First-principles data

[r2SCAN] Ti6ON2 [Pnnm], spin-orbit: if heavy: logarithmic moment ω_log of the Eliashberg spectral function at the r2SCAN level, after any spin-orbit correction = 33.2 meV, λep⟨(ħω)²⟩ in r²SCAN, including any correction for spin–orbit coupling = 458 meV²
[r2SCAN] NbPd7 [Cmmm], spin-orbit: if heavy: logarithmic moment ω_log of the Eliashberg spectral function at the r2SCAN level, after any spin-orbit correction = 15.9 meV, λep⟨(ħω)²⟩ in r²SCAN, including any correction for spin–orbit coupling = 59 meV²